First-principles data

Crystal & Space group & Case & Functional & Remark & Result \\
\hline
H loss from Hf(CH$_{3}$)$_{2}$* to give Hf(CH$_{2}$)(CH$_{3}$)* and H* on the Si-terminated (210) facet of HfSi (axis convention b < c < a) & - & - & harmonic transition-state theory on r²SCAN+rVV10//rev-vdW-DF2 & the same calculation in rev-vdW-DF2 missed its lab check on barriers & lg(k$_{fwd}$/s⁻¹) at 200 °C 2.8; lg(k$_{fwd}$/s⁻¹) at 300 °C 4.5; lg(k$_{fwd}$/s⁻¹) at 400 °C 5.8; log10 of the reverse reaction rate per site in s⁻¹ at unit coverages and 300 °C 7.9 \\
decomposition of Si$_{3}$H$_{8}$* to SiH$_{3}$SiH$_{2}$SiH$_{2}$* + H* over silicon-terminated Mo$_{3}$Si(110) with preadsorbed bromine (7.4 atoms/nm²) & - & in-plane cell area 1.35 nm² & rev-vdW-DF2 & not checked against measurements; it may split as it lands & energy of reaction with all species adsorbed separately 0.23 eV \\
β-trisilicon tetranitride & - & boron-silicon pair (B$_\text{Si}$–Si$_\text{N}$), charge +1, spin 1/2, on the N site with 3 Si at a mean 1.73 Å, about C1 symmetry, nucleus: Si with 4 N at 1.71 to 1.86 Å, 2.83 Å from the atom with the most spin & r²SCAN on HSE06 geometries & the isotropic part lacks core polarization & Fermi-contact hyperfine coupling a for silicon-29 -16.0 MHz; anisotropic ²⁹Si hyperfine constant b (A∥ = a + 2b) -1.29 MHz \\
Br-terminated Ge(100)-(2×1) (one Br per dimer atom) & - & etch step (*Ge)2(*GeBr)GeBr + NH3(g) → (*Ge)2(*GeBr)Ge(NH2) + HBr(g) (NH3 replacing Br), simulation cell of 1.28 nm² & RPBE//r²SCAN+rVV10 & r2SCAN+rVV10 missed its lab check on barriers; a higher saddle may lie on the way; no saddle was found & E$_{act}$ (adsorbed reactants → TS) 0.03 eV; ΔE$_{overall}$ (maximum of later-state minus earlier-state energy, incl. desorption) 0.75 eV \\
InSb (space group F-43m) doped with 4.5×10²⁰ cm⁻³ Ca occupying 3.12% of the In sublattice & - & ordered neutral dopants, r2SCAN+rVV10 lattice parameters of the pristine host, spin-orbit coupling neglected & HSE06 on r²SCAN geometries & not checked against measurements & Fermi-surface band velocity as a fraction of the undoped band's, corrected for folding by the dopant superlattice 0.89; unfolded spectral weight at the Fermi wave vector k$_{F}$ 92 %; projection of the band onto Ca atoms at the Fermi surface 1.3 %; band weight on replaced host atom (undoped, at FS) 0.6 % \\
clean rutile TiO$_{2}$(110) slab & - & ordered monolayer of the phosphonic acid C11H25O4P (R-PO(OH)2 → RPO3H* + H*, R = 11-hydroxyundecyl, H* on a surface anion), areal density 3.49 nm⁻², 2-molecule supercell & r²SCAN+rVV10 on rev-vdW-DF2 geometries & this kind of calculation missed its lab check; sensitive to the slab's thickness; such changes were mostly too negative; protons moved, so the layer isn't quite the equation's product & work function change upon coating (vacuum level shift, no band bending) -1.64 eV \\
gaseous Hf(C6H10NO)2(NEt2)2 (C6H10NO has SMILES CN=C(C)C=C(C)[O-]) & - & from the crystal, s.g. C2/c, 2 f.u./primitive cell, hypothetical packing copied from the Zr compound & rev-vdW-DF2 & - & lowest harmonic vibrational frequency 30 cm⁻¹ \\
nickel monoaluminide (NiAl) & Pm-3m, #221 & H-O pair, with H interstitial and O substituting off-center for Ni,, CsCl-type structure, 108-site supercell, separation 2.47 Å, 2 shared host neighbours, H with 2 Ni and 2 Al neighbours, O with 4 Al and 1 Ni neighbours & RPBE on rescaled r²SCAN geometries & not checked against measurements; the lone H has another site of nearly the same energy; may include binding to the vacancy beside O & binding energy E$_{b}$ (positive values indicate an attractive interaction) 0.101 eV \\
ordered Hf$_{0.5}$Zr$_{0.5}$O$_{2}$ & Pc, #7 & carbon-titanium pair (C$_\text{O}$–Ti$_\text{Hf}$), polar orthorhombic phase, Hf and Zr in alternate (001) planes, charge +1, spin 1/2, on the O site with 2 Hf and 1 Zr at a mean 2.11 Å, about C1 symmetry, nucleus: Zr with 6 O at 2.03 to 2.28 Å and 1 C at 2.59 Å, 2.59 Å from the atom with the most spin & PBEsol on HSE06 geometries & this charge is never the stable one & site spin magnetisation (Voronoi-cell integration) 0.088 electrons \\
antipolar Pbca-ZrO$_{2}$ with 6.25% of the host cations replaced by lutetium and 1.56% of the oxygen sites left vacant to compensate & - & in-plane cell vectors of the polar phase's (111) plane scaled by -2% biaxial strain, own orientation of lowest energy, one special quasi-random Zr$_{30}$Lu$_{2}$O$_{63}$ cell & HSE06 on r²SCAN+rVV10 geometries & not checked against measurements & energy relative to the polar orthorhombic Pca2_1 film -5.7 meV per formula unit \\
ruthenium monosilicide (RuSi) & Pm-3m, #221 & calcium diffusion by exchange with a vacancy, Ru sublattice, paired with V_Ru, rich limits at the elemental references or the onset of spontaneous vacancy formation, other compounds not considered & r²SCAN & this method missed its lab check; may not be converged with the cell's size; an upper bound; diffusion in real samples may be far faster & activation energy of diffusion with equilibrium vacancies, Ru-rich 3.87 eV; activation energy of diffusion with equilibrium vacancies, Si-rich 3.60 eV \\
amorphous In-Ga-Zn-O (In:Ga:Zn = 1:4:1) & - & O atom (bonded to 1 In and 2 Ga; 3.32 Å from the defect) at interstitial H (charge -1; as a hydroxyl; nearest metals Ga at 2.2 Å, Ga at 2.7 Å, Ga at 2.7 Å, Ga at 2.8 Å and In at 3.0 Å) & r²SCAN & not checked against measurements; a learned potential made the glass; metals trap two of the electrons, and in HSE06 such forms are almost never as stable as charge +1; includes a lasting rearrangement of the glass; without the cell's charged background, about 0.2 eV higher per unit of positive charge; with the core hole its sign may differ & O 1s binding energy shift in the initial-state approximation, relative to the O mean in the pristine film -0.86 eV; initial-state O 1s core-level shift (CLS) from the same atom's binding energy in the pristine structure -0.15 eV \\
adsorbed CH$_{3}$CH$_{2}$OH → adsorbed CH$_{3}$CH$_{2}$O + adsorbed H on Ir(111) bearing 2.5 Me-amd ligands per nm² & - & 1.61 nm² cell, Me-amd: N,N'-dimethylacetamidinate & harmonic transition-state theory on rev-vdW-DF2 & this method missed its lab check on clean surfaces' barriers & lg(k$_{fwd}$/s⁻¹) at 200 °C 6.9; lg(k$_{fwd}$/s⁻¹) at 300 °C 7.8; lg(k$_{fwd}$/s⁻¹) at 400 °C 8.5; log10 of the reverse reaction rate per site in s⁻¹ at unit coverages and 300 °C 8.7 \\
one In atom on free-standing monolayer 1H-WSe2 with two neighbouring empty Se columns & - & - & r²SCAN+rVV10 & this method missed its lab check; the highest hop lies on one face, not in the crossing & relative energy of the pass-through transition state (zero: adatom on pristine sheet) -0.65 eV \\
initially bare Si0.5Ge0.5(100), with buckled dimers (p(2×2)), after adsorbing 6.5 HF per nm² & - & 1.23 nm² cell & r²SCAN+rVV10 & a rebuilt layer, which a real surface needn't reach; one random arrangement of the alloy & mean Bader charge before the modification, lifted surface Si bonded to 3 F of the added atoms 0.15 e; mean Bader charge after the modification, lifted surface Si bonded to 3 F of the added atoms 2.58 e; average length on the unmodified surface of the back bonds to Ge that stay intact, for surface Si later lifted and bonded to 3 added F 2.443 Å; d$_{avg}$ of uncleaved silicon–germanium back bonds once the surface is modified (lifted surface Si carrying 3 added F) 2.343 Å \\
alpha-quartz silicon(IV) oxide & - & vacancy-hydrogen pair (V$_\text{O}$–H$_\text{i}$), total magnetic moment 0 μB for q = +1 and 1 μB for q = 0 & DD-r²SCAN & one charge is never the lowest (negative U); from an extrapolated curve; such values missed their lab check & Franck–Condon relaxation energy in charge state 0 after a vertical transition from charge state +1 4.23 eV \\
tetragonal lead titanium oxide & - & lead-site calcium, atoms exchanged with reservoirs of the pure elements & r²SCAN with HSE06 band edges & not checked against measurements & defect formation energy E^f for a mid-gap Fermi level -4.30 eV; energetically most favorable charge state, Fermi level halfway between VBM and CBM 0.00 e \\
SiH$_{2}$I$_{2}$* → SiHI$_{2}$* + H* over Ni/Si-terminated NiSi(111) carrying 1.9 dmap/nm² & - & 1.54 nm² cell, dmap: 1-dimethylamino-2-propoxide & rev-vdW-DF2 & this method missed its lab check on clean surfaces' barriers; the layer rearranges into a lower form than its reference; the layer has a lower arrangement that the search missed & reverse activation barrier from the separately adsorbed products 1.20 eV \\
InN(0001) with co-adsorbed H on surrounding sites & - & reaction AlCl3(g) + NH2* → NH(AlCl2)* + HCl(g) (exchange with a surface group; the two bonds swap partners) at a surface In atom, three-quarters of the surface atoms H-terminated, an adjacent In among them, A = 1.30 nm² per cell & HSE06-D3(BJ)//r²SCAN+rVV10 & not checked against measurements; a higher saddle may lie on the way; other bonds change too; the saddle covers only a later part of the step; the saddle may be that of another motion; the surface rearranged as it relaxed & reaction barrier starting from an intermediate, E$_{act}$ 2.76 eV; ΔE‡ measured from the infinitely separated reactants -0.68 eV; ΔE‡_overall, largest rise from any state to a subsequent one, desorption step included 2.99 eV \\
MoI$_{4}$* → MoI$_{3}$* + I* on Mo(110) precovered with 14.3 Al/nm² & - & in-plane cell area 1.12 nm² & rev-vdW-DF2 & this method missed its lab check on clean surfaces' barriers & E$_{TS}$ − E$_{IS}$, with the adsorbed reactant as initial state 0.29 eV; transition-state energy referenced to the vapour-phase reactant -4.23 eV \\
the gas-phase oxidative addition IrCl3 + N2H4 → Ir(NH2)2Cl3 & - & - & ωB97M-V//ωB97X-D3(BJ) & this method missed its lab check on activation energies; DFT didn't confirm the whole path; part of the path wasn't followed, so the barrier may be higher; strong spin-orbit coupling is left out & H(TS) − ΣH(isolated starting reactants) at 298 K for step 2 of 2 on the singlet path -156.5 kJ/mol \\
In$_{2}$O$_{3}$ model cluster InF$_{2}$(H$_{2}$O)-OIn(OH)$_{2}$(H$_{2}$O) at the first transition state of its indium–oxygen bond cleavage by HCl in aqueous medium & - & 3 further explicit waters, etchant at 1 mol/L, its parts already together, a path on which the metal first binds the new group; at this point: In-Cl forms & B3LYP-D4/C-PCM & - & entering group–reaction centre–leaving group angle 78 ° \\
amorphous In-Ga oxide (In:Ga = 1:1) & - & In atom (bonded to 5 O; 3.27 Å from the defect) at an O vacancy holding one H (charge -1; as H on metal; the missing O was bonded to 3 In and 1 Ga; nearest metals Ga at 1.7 Å, In at 2.0 Å, In at 2.4 Å, In at 2.7 Å and In at 2.9 Å) & LAK on r²SCAN geometries & such values missed their lab check, which had only other elements; a learned potential made the glass; the structure isn't a minimum in HSE06; it may ionize in a larger cell; metals trap two of the electrons, and in HSE06 such forms are almost never as stable as charge +1; the sign means little, as η is near 1 & ¹¹⁵In nuclear quadrupole coupling constant (C_Q) 189 MHz \\
wurtzite GaN & P63mc & Ru on Ga's site, charge +2, spin 1/2, about Cs symmetry, nucleus: N with 1 Ru at 1.93 Å and 3 Ga at 2.02 to 2.03 Å, 1.93 Å from the atom with the most spin & HSE & - & integrated p spin density inside the atomic PAW sphere 0.036 electrons \\
amorphous In-Ga-Zn-O (In:Ga:Zn = 4:1:1) & - & O atom (bonded to 1 In, 1 Ga and 1 Zn; 3.04 Å from the defect) at an O vacancy (charge +2; the missing O was bonded to 2 In and 1 Ga; nearest metals In at 2.3 Å, Ga at 2.6 Å, In at 2.8 Å, Zn at 3.0 Å and In at 3.8 Å) & r²SCAN & not checked against measurements; a learned potential made the glass; without the cell's charged background, about 0.2 eV higher per unit of positive charge; with the core hole its sign may differ & O 1s binding energy shift in the initial-state approximation, relative to the O mean in the pristine film 0.32 eV; initial-state O 1s core-level shift (CLS) from the same atom's binding energy in the pristine structure 0.53 eV \\
amorphous In-Ga-Zn oxide (In:Ga:Zn = 3:2:1) & - & In atom (bonded to 7 O at 2.03 to 2.59 Å), defect-free, quenched sample 4 & HSE06 on r²SCAN geometries & such values missed their lab check, which had only other elements; a learned potential made the glass & ¹¹⁵In nuclear quadrupole coupling constant (C_Q) -297 MHz \\
surface reaction SiH$_{2}$N(CH$_{3}$)$_{2}$_ads → SiHN(CH$_{3}$)$_{2}$_ads + H_ads on Ti$_{5}$Si$_{3}$(0001), Si/Ti termination & - & - & RPBE//rev-vdW-DF2 & the program warned about an electronic state & E$_{TS}$ − E$_{IS}$, with the adsorbed reactant as initial state 0.56 eV \\
scandium trialuminide (Al$_{3}$Sc) & Pm-3m, #221 & sulfur diffusing interstitially, S$_{2}$ pressure of 1 bar, dilute limit assumed, compound phases excluded & r²SCAN+rVV10 + harmonic transition-state theory on rescaled r²SCAN geometries and vibrations & not checked against measurements & log₁₀ of the permeability Φ (atoms m⁻¹ s⁻¹) at 400 °C 1.0 \\
the reactant complex of the gas-phase protolysis MoH2Cp2 + CH3CH(CH3)OH → MoH(CH3CH(CH3)O)Cp2 + H2 & - & singlet & ωB97X-D3(BJ) & - & hydrogen–hydrogen distance for the bond formed by the reaction 1.93 Å; bond order (Mayer) of the H-H bond created by the reaction 0.04 \\
HfB2 & P6/mmm & K migration by the vacancy mechanism, on Hf's site, paired with a vacancy of Hf & optB86b-vdW on r²SCAN geometries & not checked against measurements; may not be converged with the cell's size & E$_{b}$(solute–vacancy), with E$_{b}$ > 0 for attraction -0.51 eV \\
rutile tin(IV) oxide & - & tin-site molybdenum, total magnetic moment 0 μB for q = +2 and 1 μB for q = +1 & DD-r²SCAN & such values missed their lab check & Franck–Condon relaxation energy in charge state +2 after a vertical transition from charge state +1 0.92 eV; Huang–Rhys factor in charge state +2, starting from the geometry of charge state +1 20; effective vibrational energy ħΩ of the charge +2 state along the +2/+1 configuration coordinate 39 meV; Franck–Condon relaxation energy in charge state +1 after a vertical transition from charge state +2 0.95 eV; Huang–Rhys factor in charge state +1, starting from the geometry of charge state +2 21; effective vibrational energy ħΩ of the charge +1 state along the +2/+1 configuration coordinate 39 meV \\
gas-phase reaction Cu(Me-amd) + NH$_{2}$ → Cu(CH$_{3}$NC(CH$_{2}$)NCH$_{3}$) + NH$_{3}$ & - & Me-amd: N,N'-dimethylacetamidinate & transition-state theory with Eckart tunneling on ωB97M-V//ωB97X-D3(BJ) & not checked against measurements; overstated, as the saddle lies below the reactants; the pair may be trapped as a complex & log10 k at 100 °C (high-pressure limit, k in cm³ molecule⁻¹ s⁻¹) -14.5; log10 k at 200 °C (high-pressure limit, k in cm³ molecule⁻¹ s⁻¹) -14.6; log10 k at 300 °C (high-pressure limit, k in cm³ molecule⁻¹ s⁻¹) -14.6; log10 k at 400 °C (high-pressure limit, k in cm³ molecule⁻¹ s⁻¹) -14.6 \\